Calculated properties

r2SCAN on r2SCAN+rVV10 geometries run on 2H-MoTe2 (P63/mmc) with Tc on 4.17% of the Mo sites (5.4×10²⁰ cm⁻³), bulk layered crystal, periodic array of neutral dopants, at the undoped r2SCAN+rVV10 lattice, site symmetry mm2, no spin-orbit coupling (remark: not checked against measurements; another form is close in energy, and other methods may prefer it) finished: electron–dopant coupling strength (RMS matrix element × cell volume, Δk = 0.59 Å⁻¹, 0.02 eV from the CB edge) = 53 eV Å³
r2SCAN on HSE06 geometries run on MgO (space group Fm-3m), Fe on Mg's site, charge 0, spin 2, about C2h symmetry, nucleus: Fe with 6 O at 2.12 to 2.15 Å, part of the defect and with the most spin (remark: transition-metal guests' couplings missed their lab check; the orbital term is left out, and may be large) finished: ⁵⁷Fe Fermi contact coupling = -17.2 MHz, axial component T of the ⁵⁷Fe hyperfine tensor (A∥ = a_iso + 2T) = 5.38 MHz
PBEsol ΔSCF on r2SCAN+rVV10 geometries run on bare Al(111), N atom (bonded to 2 H and N) of intact adsorbed N2H4, coverage 0.91 per nm² (remark: its lab check passed, but had no case like this) finished: N 1s core-level binding energy (CLBE, Fermi-level reference, aligned to one measured peak) = 400.19 eV
binary-encounter-Bethe (BEB) theory on G0W0 levels//ωB97X-D3(BJ) run on gaseous BeO, name: beryllium monoxide (remark: not checked against measurements) finished: electron-impact total ionization cross section (TICS) at 12 eV = 0.438 Å², electron-impact total ionization cross section (TICS) at 15 eV = 1.22 Å², electron-impact total ionization cross section (TICS) at 20 eV = 2.23 Å², electron-impact total ionization cross section (TICS) at 30 eV = 3.42 Å², electron-impact total ionization cross section (TICS) at 50 eV = 4.35 Å², electron-impact total ionization cross section (TICS) at 70 eV = 4.53 Å²
rev-vdW-DF2//r2SCAN+rVV10 run on initially bare GaN(10-10), after replacing 2 N by 3 O at 1.0 places per nm², reaction 2 N(surface) + 3/2 O2(g) → 3 O(surface) + N2(g), 0.99 nm² surface cell (remark: not checked against measurements) finished: mean energy of reaction for building up this coverage from zero = -8.50 eV
RPBE run on a single Ru adatom at a B step (with a triangular microfacet) of Ag(111) (remark: the same calculation in r2SCAN+rVV10 missed its lab check on metal adatoms; the adatom is metastable, as it's lower once it enters or rearranges the surface) finished: atomic adsorption energy at the ascending step edge, relative to the free atom (negative if bound) = -2.760 eV
r2SCAN-D4//ωB97X-D3(BJ) run on gas-phase ligand exchange Pt(CH3)2(cod) + SiH3N(CH3)2 → Pt(N(CH3)2)(CH3)(cod) + SiH3CH3, cod: 1,5-cyclooctadiene (remark: not checked against measurements) finished: activation enthalpy ΔH‡ at 298 K for the singlet pathway from isolated reactants = 148.6 kJ mol⁻¹
rev-vdW-DF2 run on Ru(CO)₅* → Ru(CO)₄* + CO* step on Al-terminated RuAl(100) already holding 6.2 CH₃* per nm², surface cell area 1.61 nm² finished: Ru–C distance in the transition state, breaking bond = 2.96 Å, magnitude of the TS imaginary frequency with the slab atoms held fixed = 95 cm^-1, net QTAIM charge on the adsorbate in the transition state = -2.51 e, E_ZPE(TS) − E_ZPE(IS) = -0.01 eV
r²SCAN run on wurtzite InN (space group P63mc), interstitial Pd finished: Bader charge of the Pd atom in charge state +1 = 0.03 e
r2SCAN on HSE06 geometries run on zircon-type HfSiO₄, copper replacing hafnium (Cu_Hf), charge -1, spin 1, about C2v symmetry, nucleus: Cu with 6 O at 1.99 to 2.18 Å, part of the defect and with the most spin (remark: transition-metal guests' couplings missed their lab check; much of the isotropic part may be the PAW potential's error; the orbital term is left out, and may be large) finished: ⁶³Cu isotropic hyperfine constant = -214 MHz
PBEsol run on bare Mo(110), band of the antisymmetric Si-C stretch of CH3 bonded to Mo and Si (one mode per cell) at the reacting site after the step SiMe3(NMe2) → SiMe3* + NMe2*, 1.1 nm² cell (remark: not checked against measurements; the product may have lower forms) finished: infrared intensity I⊥ (per cell, field perpendicular to the surface plane) = 0.0 km/mol
RPBE//rev-vdW-DF2 run on HCHO(ads) on Ru(0001) at a preadsorbed 1,5-COD coverage of 1.3 nm⁻², 1.59 nm² cell, cod: 1,5-cyclooctadiene (remark: the same calculation in rev-vdW-DF2 missed its lab check on clean surfaces) finished: adsorbate binding energy (negative = attractive) = -0.57 eV
r²SCAN run on Ni2Al3 (space group P-3m1), dissolved Au, rich limits set by the pure elements or spontaneous vacancies, ignoring other compounds (remark: this method missed its lab check; this route is in doubt) finished: activation energy for Ni-vacancy-mediated diffusion at equilibrium under Ni-rich conditions, referenced to the most stable site = 5.49 eV, Q (V_Al mechanism, equilibrium, Ni-rich, from the most stable site) = 2.98 eV, Q (V_Ni mechanism, equilibrium, Al-rich, from the most stable site) = 3.29 eV, activation energy for Al-vacancy-mediated diffusion at equilibrium under Al-rich conditions, referenced to the most stable site = 6.11 eV
PBEsol on HSE06 geometries run on baddeleyite-type HfO₂, silicon–lutetium complex (Si_Hf–Lu_Hf), charge 0, spin 1/2, about C1 symmetry, nucleus: Hf with 7 O at 2.02 to 2.32 Å, 2.11 Å from the atom with the most spin (remark: a lower, rearranged state exists; the isotropic part lacks core polarization) finished: isotropic component of the ¹⁷⁷Hf hyperfine tensor = -9.40 MHz, dipolar ¹⁷⁷Hf hyperfine coupling constant T (A∥ = a_iso + 2T) = 0.67 MHz
HSE06 on r2SCAN+rVV10 geometries run on polar orthorhombic (Pca21) Hf0.25Zr0.75O2 with Y on 12.5% of the cation sites and compensating vacancies on 3.12% of the O sites, stress-free, one quasi-random Zr21Hf7Y4O62 cell, lowest unconstrained path found for polarization reversal in 32 formula units (remark: not checked against measurements; a more distorted form of the stress-free polar phase is lower) finished: ferroelectric switching energy barrier = 11.0 meV per formula unit
r2SCAN+rVV10 run on bare Ti(0001) facet, reaction Ti(NMe2)4 → Ti(NMe2)3* + NMe2* (dissociative adsorption), 1.19 nm² surface cell (remark: this method missed its lab check on barriers; a higher saddle may lie on the way; r2SCAN+rVV10's magnetism here may be an artefact; the saddle covers only a later part of the step) finished: saddle-point energy relative to the separated reactants = -2.51 eV
PBEsol ΔSCF on HSE06 geometries run on pseudomorphic Si0.5Ge0.5 on Si(001), Ge atom (bonded to 4 Si at 2.39 to 2.40 Å; 3.9 Å from the defect's centre; 0.7 Å into the Si0.5Ge0.5 from the interface) at a Si vacancy (charge 0; 3.5 Å into the Si0.5Ge0.5 from the interface) in a stack (remark: atoms' shifts narrowly missed their lab check; one small model of the interface) finished: EB(Ge 2p, with defect) − EB(Ge 2p, same atom without defect) = -0.13 eV, ΔEB^initial(Ge 2p) vs. the same atom without the defect = -0.07 eV, contribution of final-state screening to the germanium 2p XPS shift compared with the same atom without the defect = -0.06 eV
r2SCAN+rVV10 run on ZrN(100), starting from the clean surface, with 2.4 N per nm² each exchanged for 3 F, 0.84 nm² surface cell finished: average Bader charge on added F atoms coordinated to 2 Zr = -0.76 e, d(F-Zr), mean for added F bonded to 2 Zr = 2.150 Å
r²SCAN run on AlN(0001) with 75% of a monolayer of F, counted per top Al atom, recoil ejection of Al from the surface, outward normal kick, Al site with 3 Al-N and 2 Al-F bonds to the surface, 1.69 Å down from the uppermost atom, 1.00 nm² surface cell at 0 K (remark: not checked against measurements) finished: frozen-geometry removal energy E_rem of neutral Al = 13.52 eV
HSE06 (relaxed in HSE06) run on O interstitial in amorphous Ga₂O₃, at a site where it relaxes in charge state 0 to a peroxide ion, with O–Ga bonds of 1.95 and 1.97 Å on one O and 1.91 and 2.03 Å on the other (remark: a learned potential made the glass; not checked against measurements, and a related check on crystals missed; one site in one model; includes a lasting rearrangement of the glass) finished: double acceptor level (1−/2−) below Ec = 2.06 eV, transition level (0/2−) above Ev = 1.90 eV, double acceptor level (1−/2−) above Ev = 1.55 eV
PBEsol on HSE06 geometries run on 4H-SiC, magnesium–boron complex (Mg_Si–B_C), 4H polytype, charge 0, spin 1/2, on the hexagonal site of Si and the quasi-cubic site of C, about C1 symmetry, nucleus: B with 3 Si at 1.93 Å and 1 Mg at 2.29 Å, part of the defect, 3.6 Å from the atom with the most spin (remark: this charge is never the stable one) finished: isotropic ¹¹B hyperfine coupling constant = -0.98 MHz, b(¹¹B) (A∥ = a + 2b) = 3.45 MHz, ¹¹B quadrupolar coupling constant CQ = 4.69 MHz, Voronoi atomic spin population ρ = 0.035 electrons
r2SCAN with half a core hole run on a-InGaZnO₄ obtained at a quenching rate of 270 K ps⁻¹, O atom (of a hydroxyl; neighbours In at 2.10 Å (which has 5 O), Zn at 2.14 Å (4 O), Zn at 2.23 Å (4 O); H at 0.975 Å; 0.97 Å from the defect) at interstitial H (charge +1; as a hydroxyl; nearest metals Zn at 2.3 Å, Zn at 2.6 Å, In at 2.7 Å, Ga at 2.7 Å and Zn at 2.7 Å), smeared by 1 eV, energy axis anchored to the peak position measured for ZnO (remark: not checked against measurements; a learned potential made the glass) finished: O K-edge XAS peak cross-section (1st of 3 peaks) = 0.80 Mb, O K-edge XAS peak cross-section (peak 2 of 3) = 1.36 Mb, O K-edge NEXAFS cross section at the 3rd of 3 maxima = 1.15 Mb
r²SCAN run on a Si vacancy near the interface of SiO2 on Si0.75Ge0.25(110) strained to Si, 8.5 Å into the Si0.75Ge0.25 from interface 2, at a site bonded to 1 Ge + 3 Si (remark: one site in one model; one charge is only metastable; a nearby site is lower; a lower state of another sort isn't counted; the same calculation in HSE06 missed its lab check) finished: thermodynamic charge-state transition energy (+1/0) from the valence band top of Si₀.₇₅Ge₀.₂₅ = -0.35 eV, thermodynamic charge-state transition energy (-1/-2) from the valence band top of Si₀.₇₅Ge₀.₂₅ = 0.68 eV
RPBE on rescaled rev-vdW-DF2 geometries run on inward diffusion of N at the stepped Rh(211) surface, the most weakly bound atom of an adsorbed layer of 5.6 N atoms/nm² (4 per cell), with the others left on the surface, from its most stable site on the surface to that up to 2.15 Å deep (remark: not checked against measurements; metastable, as a structure with two adatoms bonded lies lower) finished: overall activation barrier Ea (not ZPE-corrected) = 0.93 eV